RPBE//rev-vdW-DF2 run on the reaction BH3* → BH2* + H* on Mo(110) precovered with 2.3 acac per nm², 1.75 nm² cell, acac: acetylacetonate (remark: the layer has a lower arrangement that the search missed; the barrier may be too high, as the path starts above the reactants' lowest state; any barrier to entering the layer is left out) finished: energy of the transition state relative to the gas-phase reactant = -1.75 eV
HSE06 ΔSCF run on SiO₂ on (11-20) 4H-SiC, Si atom (bonded to 3 O at 1.62 to 1.65 Å and 1 Si at 2.49 Å; 1.3 Å from the defect's centre; 3.8 Å into the amorphous SiO2 from the interface) at an O vacancy (charge 0; 3.9 Å into the amorphous SiO2 from the interface) in a stack (remark: atoms' shifts narrowly missed their lab check; one small model of the interface; the frozen core made Si's shifts 12% too large in test molecules) finished: core-level Si 2p binding-energy shift (relative to the same atom without the defect) = -0.57 eV
optB88-vdW//rev-vdW-DF2 run on reaction Co(Me-amd)2(g) + 2 SiH4(g) → CoSi2(s) + 2 CH3CHNCH3(g) + 2 HCN(g) + 5 H2(g), Me-amd: N,N'-dimethylacetamidinate (remark: this method missed its lab check, putting depositions too far uphill) finished: electronic reaction energy = 1.18 eV, reaction free energy with each gas at 1 bar (200 °C) = -3.03 eV, reaction free energy with each gas at 1 bar (300 °C) = -3.79 eV, reaction free energy with each gas at 1 bar (400 °C) = -4.55 eV
r2SCAN molecular dynamics run on Si₃N₄, primary knock-on silicon atom, β-Si₃N₄ structure, 4-fold coordinated by N, 182-atom supercell at 0 K, PKA direction [-0.54 0.06 0.49 -1], 34° from the nearest bond direction, impact parameter 0.3 Å with the Si atom 3.0 Å ahead, single trajectory at a PKA energy of 97.2 eV finished: distance of the struck atom from its site (at 412.7 fs) = 1.76 Å
PBE0-D3(BJ)//ωB97X-D3(BJ) run on the gas-phase dissociative electron attachment e⁻ + TaCl4(Me-amd) → TaCl3(Me-amd)⁻ + Cl, Me-amd: N,N'-dimethylacetamidinato (remark: not checked against measurements; a ground state's spin is unsure) finished: thermochemical threshold energy at 0 K = 2.88 eV
RPBE run on Pd_2 supported on the 0.5 ML (2×1) phase of O chemisorbed in the threefold hollows of W(110), lowest-energy structure found, unreacted with the surface (remark: the same calculation in r2SCAN+rVV10 missed its lab check) finished: binding energy per atom against isolated adatoms (positive if bound) = 0.04 eV, energy to detach one atom as an isolated adatom = 0.08 eV, binding energy per atom against free atoms (positive if bound) = 3.11 eV
GGA-PBEsol run on Cu (Fm-3m, no. 225), rhodium atoms randomly occupying copper lattice sites, 12.0 defects per 100 lattice sites finished: density of states at the Fermi level = 0.42 states/(eV atom)
HISS run on InP, substitutional Ge on the P site (Ge_P), total magnetic moment 1 μB for q = 0 and 0 μB for q = -1 (remark: such barriers missed their lab check, and real ones can be far lower) finished: classical capture barrier from the configuration-coordinate curves (electron capture at charge 0) = 0.55 eV
r²SCAN run on non-crystalline In–Ga–Zn oxide with [In]:[Ga]:[Zn] = 1:1:2, O atom (bonded to 2 In and 1 Zn; 3.49 Å from the defect) at an O vacancy with one H 3.1 Å away (charge -1; as H on metal; the missing O was bonded to 1 In, 1 Ga and 2 Zn; the metals nearest to the vacant site are In at 1.7 Å, In at 2.1 Å, Zn at 2.2 Å, Ga at 2.7 Å and Zn at 3.2 Å) (remark: not checked against measurements; a learned potential made the glass; metals trap two of the electrons, and in HSE06 such forms are almost never as stable as charge +1; includes a lasting rearrangement of the glass; without the cell's charged background, about 0.2 eV higher per unit of positive charge; with the core hole its sign may differ) finished: initial-state O 1s binding-energy shift (relative to its element's mean in the defect-free film) = -0.17 eV, initial-state O 1s binding-energy shift (relative to the same atom without the defect) = -0.23 eV
DD-r2SCAN run on rutile SnO₂, substitutional C on the O site (C_O), M_tot = 1 μ_B at q = +5, M_tot = 0 μ_B at q = +4, metastable state at q = +5 (remark: it has rearranged away from the named sites; one charge is never the lowest (negative U); the same atoms are lower as another defect; an unsure charge correction) finished: mass-weighted displacement ΔQ between the charge states (+5/+4) = 4.61 amu^½ Å, largest displacement of an atom between the charge states (+5/+4) = 0.36 Å
r2SCAN+rVV10 on rev-vdW-DF2 geometries run on adsorbate-free GaN(10-10), ordered monolayer of the sulfonic acid C6H6O3S (R-SO3H → RSO3* + H*, R = phenyl, H* on a surface anion) (remark: not checked against measurements; a small difference, which magnifies errors) finished: reaction energy per added molecule (on going from 2.43 to 3.04 per nm², negative if favourable) = -4.4 eV, reaction energy per added molecule (on going from 3.04 to 4.06 per nm², negative if favourable) = -2.8 eV
PBEsol on HSE06 geometries run on h-BN (P63/mmc), vacancy of B, at the measured lattice, charge 0, spin 1/2, about C2v symmetry, nucleus: B with 3 N at 1.41 to 1.46 Å, 2.96 Å from the atom with the most spin, mean of 2 alike (remark: may be spin-contaminated) finished: isotropic ¹¹B hyperfine coupling a = 4.39 MHz, axial ¹¹B hyperfine coupling b (A∥ = a + 2b) = -3.97 MHz, quadrupole coupling eQVzz/h of ¹¹B = 3.16 MHz, net spin on the atom (in its Voronoi cell) = -0.006 electrons
PBEsol on r2SCAN+rVV10 geometries run on freestanding (100)-oriented ZrO₂ thin film 6 cation layers thick, cut from the ferroelectric orthorhombic Pca2_1 phase, polarization axis c, 1×2 in-plane supercell, no surface passivation, 2 Zr replaced by Dy plus 1 O vacancy per 51 Å², substitution in the cation layer nearest the surface (remark: the same calculation in r2SCAN+rVV10 missed its lab check; the doped film is only metastable; the doped film is only metastable with the dopants in the middle; includes a rearrangement of a face with the dopants in the middle) finished: segregation energy from the film's middle (negative if favorable) = -0.361 eV per Dy
HISS run on monoclinic HfO₂, complex formed by substitutional Ti on the Hf site and Li in an interstitial position (Ti_Hf–Liᵢ), total magnetic moment 1 μB for q = 0 and 2 μB for q = -1 (remark: such values missed their lab check) finished: vertical emission energy if radiative (electron capture at charge 0) = 0.09 eV, vertical photoionization energy (electron release from charge -1) = 2.17 eV
r²SCAN run on non-crystalline In–Ga–Zn oxide with [In]:[Ga]:[Zn] = 2:1:3, O atom (neighbours Zn at 1.89 Å (which has 4 O), Zn at 1.92 Å (4 O), In at 2.15 Å (5 O); 3.09 Å from the defect) at an O vacancy holding one H (charge -1; as H on metal; the missing O was bonded to 2 In and 2 Zn; nearest metals In at 2.2 Å, In at 2.3 Å, Zn at 2.4 Å, Ga at 2.9 Å and Zn at 3.0 Å) (remark: such values missed their lab check; a learned potential made the glass; it may ionize in a larger cell; metals trap two of the electrons, and in HSE06 such forms are almost never as stable as charge +1) finished: quadrupole coupling C_Q of ¹⁷O = 5.15 MHz, field-gradient asymmetry η = 0.35
PBEsol on HSE06 geometries run on AlN, substitutional Ir on the Al site (Ir_Al), defect charge -2, total spin 1, approximate point group C3v finished: net spin on all the Al atoms = 0.20 electrons, net spin on all the Ir atoms = 1.17 electrons, net spin on all the N atoms = 0.63 electrons